First-principles data

ZrCoGe2 (space group P4/nmm) / LDA / density of states within about 0.2 eV of the Fermi level 0.547 states/eV per atom
scandium bismuth selenide Sc₅BiSe₄ (space group Immm, #71), -1% (001) biaxial strain / GGA-PBEsol / volume 20.7 Å³/atom